First-principles data

Calculations on hexagonal Mg-Ag compound Mg5Ag4 (space group P6_3/mcm, #193) with r²SCAN yield an energy of formation of -0.16 eV/atom.

With r2SCAN+rVV10, we obtain for C2H12ClNNa2O8P2 (space group P21/m) a gap slope with pressure of 91.8 meV/GPa, a theoretical gap slope with log volume of -2.71 eV, a theoretical least direct gap slope with log volume of -2.71 eV and a hydrostatic bulk modulus of 29.5 GPa.

Calculations on monoclinic Y-Pd-Ga compound Y3PdGa3 (space group C2/m, #12) with r²SCAN yield an interband ε2 (3 eV) of 8.2 and an interband ε2 (5 eV) of 8.8.

With r2SCAN+rVV10 shifted to the HSE06 gap, we obtain for orthorhombic ordered RbI0.25Br0.75 (space group Cmmm, #65) an onset of direct absorption at 1 per μm of 5.16 eV, a theoretical onset above band gap of 0.14 eV, an onset of direct absorption at 10 per μm of 6.11 eV, a direct absorption at 589 nm of 0.00 per μm and an efficiency of an ideal solar cell 0.5 μm thick by direct absorption of 0.0 %.

Calculations on monoclinic Ca-Au-In-Ga compound CaAuInGa (space group C2/m, #12) with r²SCAN yield an elastic constant (C46) of 0.4 GPa.

Calculations on the 99Ru Mössbauer spectrum of hexagonal Ta-Ru-Ga compound TaRuGa (space group P-62m, #189) with r²SCAN yield a mean isomer shift against Ru metal of -0.11 mm/s.

Calculations on rhombohedral manganese scandium zirconium sulfide (MnScZr2S6) (space group R3, #146) with r²SCAN yield a volume of 21.0 Å³/atom.

With r²SCAN, we obtain for trigonal La-Mg-Au-Ga compound LaMgAu2Ga2 (space group P-3m1, #164) a reflectance (450 nm) of 48 %, a reflectance (550 nm) of 48 %, a reflectance (633 nm) of 49 % and a reflectance (650 nm) of 50 %.

With r²SCAN, we obtain for orthorhombic Ba-Rh-Pd-Pt compound Ba8RhPdPt2 (space group Cmmm, #65) a unscreened plasma energy of free electrons of 1.89 eV, a least unscreened plasma energy over polarisations of 1.83 eV, a lowest plasmon of 6.80 eV, a plasmonic quality −ε1/ε2 at 633 nm of 0.41, a sunlight absorbed by an opaque piece of 54 % and a daylight through a 10 nm film of 51 %.

Calculations on hexagonal Y-Ir-Pd-Sn compound Y3IrPd2Sn3 (space group P-62m, #189) with HSE yield a theoretical band gap of 0.00 eV.

With r²SCAN, we obtain for tetragonal La-Au compound La5Au (space group P4/mmm, #123) an absorption of a small sphere in water (400 to 700 nm) of 17 μm²/μm³ and an absorption of a small sphere in water (700 to 1350 nm) of 4.2 μm²/μm³.

Calculations on the 193Ir Mössbauer spectrum of tetragonal magnesium iridium indium silicide (Mg2Ir5InSi2) (space group P4/mbm, #127) with r²SCAN yield a mean isomer shift against Ir metal of -0.59 mm/s.

With r²SCAN, we obtain for hexagonal Mg-Ni compound MgNi (space group P6_3/mmc, #194) a reflectance (450 nm) of 43 %, a reflectance (550 nm) of 59 %, a reflectance (633 nm) of 68 % and a reflectance (650 nm) of 69 %.

With r²SCAN, we obtain for tetragonal Sr-Au compound Sr3Au2 (space group P4/mbm, #127) an elastic constant (C11) of 51.2 GPa, an elastic constant (C12) of 24.8 GPa, an elastic constant (C13) of 27.9 GPa, an elastic constant (C33) of 46.9 GPa, an elastic constant (C44) of 16.9 GPa and an elastic constant (C66) of 12.7 GPa.

Calculations on tetragonal Ir-Pd-Zn compound IrPdZn5 (space group P4/mmm, #123) with r²SCAN yield a resistivity times mean free path along worst axis of 12.7 ×10⁻¹⁶ Ω m².

With r²SCAN, we obtain for orthorhombic hafnium iron boride (HfFeB4) (space group Pbam, #55) a states at Fermi level with spin-orbit coupling of 0.25 per eV per atom and a cohesive energy with spin-orbit coupling of 6.51 eV/atom.

With r²SCAN, we obtain for Ca3La2Ir2 (space group C2/m) a bulk modulus of 36 GPa.

Calculations on MgV4O10·4H2O (space group P-1) with r2SCAN+U yield an other spins edge below the valence band top of 1.98 eV and an other spins edge above the conduction band bottom of 0.12 eV.

Calculations on rhombohedral Rb2ZrTe3O12 (space group R-3m, #166) with r²SCAN yield a mean Bader charge (Rb) of 0.92 e, a mean Bader charge (Zr) of 2.74 e, a mean Bader charge (Te) of 3.52 e and a mean Bader charge (O) of -1.26 e.

Calculations on Y2Ir2Sn (space group Immm) with r²SCAN yield a mean Bader basin volume (Y) of 15.2 Å³, a mean Bader basin volume (Ir) of 26.6 Å³ and a mean Bader basin volume (Sn) of 23.8 Å³.

Calculations on tetragonal platinum gallium antimonide (Pt6GaSb) (space group P4/mmm, #123) with r²SCAN yield a nearest neighbours (Pt–Ga) of 2.76 Å, a nearest neighbours (Pt–Pt) of 2.76 Å and a nearest neighbours (Pt–Sb) of 2.82 Å.

Calculations on orthorhombic rhodium palladium platinum germanide (RhPd2PtGe2) (space group Pmc2_1, #26) with r²SCAN yield an electrons per atom (filled shells, Ge 4s) of 1.4, a band centre from the Fermi level (filled shells, Ge 4s) of -9.81 eV, an electrons per atom (filled shells, Ge 4p) of 2.7 and a band centre from the Fermi level (filled shells, Ge 4p) of -4.62 eV.

With r2SCAN+rVV10, we obtain for trigonal yttrium bismuth selenide (Y3Bi2Se) (space group P-3m1, #164) a volume of 28.5 Å³/atom.

With r²SCAN, we obtain for cubic W-Cr compound WCr (space group Pm-3m, #221) a plasma frequency of 5.06 eV, a rms Fermi velocity of 5.28 ×10⁵ m/s, a resistivity times mean free path of 11.0 ×10⁻¹⁶ Ω m² and a spin polarisation of current of -17 %.